DFT results

r2SCAN+rVV10 predicts that glassy Si41C35H24 (density 1.782 g/cm³) (remark: a learned potential made the glass) has a mean bond length of 1.908 Å, a formation energy of 0.147 eV/atom and a pressure of -2.2 GPa.

r²SCAN predicts that glassy 50.8Y2O3·41.3ZrO2·7.9Nb2O5 (remark: a learned potential made the glass) has a static dielectric constant of 20.5.

r²SCAN predicts that glassy 87HfO2·13Al2O3 (remark: a learned potential made the glass) has a static dielectric constant of 17.1.

r²SCAN gives amorphous Si73Al27 oxynitride with 73% N (remark: a learned potential made the glass) a static dielectric constant of 8.77.

r²SCAN predicts that melt-quenched amorphous Co60Ta17Fe15B8 (remark: a learned potential made the glass) has a density of 10.61 g/cm³, a mean coordination of 12.4, a mean bond length of 2.553 Å and a formation energy of 0.0419 eV/atom.

r²SCAN predicts that glassy 63.6SnO2·13.6In2O3·13.6SiO2·9.1WO3 (remark: a learned potential made the glass) has a static dielectric constant of 13.2.

HSE gives glassy Ge24Se76 (remark: a learned potential made the glass) a calculated gap without tail states of 2.44 eV.

r²SCAN gives glassy 71SnO2·15ZrO2·14ZnO (remark: a learned potential made the glass) a static dielectric constant of 14.9.